[HSE06] zincblende carborundum, Si self-interstitial, 3C polytype, charge +1, spin 1/2, about Cs symmetry, nucleus: Si with 3 C at 1.75 to 1.95 Å and 4 Si at 2.14 to 2.48 Å, part of the defect and with the most spin (remark: this charge is never the stable one; the state is in doubt; the isotropic part lacks core polarization): eigenvalue of A(²⁹Si) closest to zero = -534 MHz, ²⁹Si hyperfine parameter A2 (principal values ordered by magnitude) = -534 MHz, largest-magnitude principal component of A(²⁹Si) = -678 MHz
[HSE06] diamond cubic elemental silicon, complex of a Fe interstitial and a H interstitial, charge +2, spin 3/2, about Cs symmetry, nucleus: Si with 4 Si at 2.36 to 2.41 Å and 1 Fe at 2.77 Å, 2.77 Å from the atom with the most spin, mean of 2 alike (remark: the isotropic part lacks core polarization): eigenvalue of A(²⁹Si) closest to zero = -4.42 MHz, ²⁹Si hyperfine parameter A2 (principal values ordered by magnitude) = -4.96 MHz, largest-magnitude principal component of A(²⁹Si) = -5.65 MHz
[HSE06] beta-trisilicon tetranitride, C-on-Si substitution, charge +1, spin 1/2, about Cs symmetry, nucleus: Si with 4 N at 1.72 to 1.73 Å, 1.72 Å from the atom with the most spin (remark: the isotropic part lacks core polarization): eigenvalue of A(²⁹Si) closest to zero = 29.2 MHz, ²⁹Si hyperfine parameter A2 (principal values ordered by magnitude) = 30.3 MHz, largest-magnitude principal component of A(²⁹Si) = 31.8 MHz
[HSE06] hafnon (hafnium(IV) silicate), complex of an O vacancy defect and an O vacancy defect, charge -3, spin 1/2, about C1 symmetry, nucleus: Si with 3 O at 1.71 to 1.75 Å, 2.66 Å from the atom with the most spin (remark: the isotropic part lacks core polarization): eigenvalue of A(²⁹Si) closest to zero = 30.1 MHz, ²⁹Si hyperfine parameter A2 (principal values ordered by magnitude) = 55.7 MHz, largest-magnitude principal component of A(²⁹Si) = 61.4 MHz
[HSE06] alpha-quartz SiO2 (space group P3221), Ge on Si's site next to interstitial O, charge +1, spin 1/2, about C1 symmetry, nucleus: Si with 4 O at 1.61 to 1.64 Å, 3.22 Å from the atom with the most spin (remark: the isotropic part lacks core polarization): eigenvalue of A(²⁹Si) closest to zero = 0.01 MHz, ²⁹Si hyperfine parameter A2 (principal values ordered by magnitude) = 0.02 MHz, largest-magnitude principal component of A(²⁹Si) = -1.07 MHz
[HSE06] zincblende Si0.5Ge0.5, complex of a Ge vacancy defect and a Si vacancy defect, an ordered alloy, charge -1, spin 1/2, about C1 symmetry, nucleus: Si with 4 Ge at 2.39 to 2.43 Å, 5.88 Å from the atom with the most spin (remark: the ground state is unsure; sensitive to the k-mesh; the isotropic part lacks core polarization): eigenvalue of A(²⁹Si) closest to zero = -20.6 MHz, ²⁹Si hyperfine parameter A2 (principal values ordered by magnitude) = -21.7 MHz, largest-magnitude principal component of A(²⁹Si) = -39.4 MHz
[HSE06] alpha-aluminium oxide, complex of a Si-on-Al substitution and an O vacancy defect, charge -2, spin 1/2, about C1 symmetry, nucleus: Si with 1 O at 1.90 Å, part of the defect and with the most spin (remark: the isotropic part lacks core polarization): eigenvalue of A(²⁹Si) closest to zero = -682 MHz, ²⁹Si hyperfine parameter A2 (principal values ordered by magnitude) = -697 MHz, largest-magnitude principal component of A(²⁹Si) = -911 MHz
[HSE06] sinoite (disilicon dinitride oxide), complex of an Al-on-Si substitution and an O vacancy defect, charge 0, spin 1/2, about C1 symmetry, nucleus: Si with 1 O at 1.62 Å and 3 N at 1.72 to 1.74 Å, 3.02 Å from the atom with the most spin (remark: this charge is never the stable one; the isotropic part lacks core polarization): eigenvalue of A(²⁹Si) closest to zero = -10.4 MHz, ²⁹Si hyperfine parameter A2 (principal values ordered by magnitude) = -10.7 MHz, largest-magnitude principal component of A(²⁹Si) = -14.5 MHz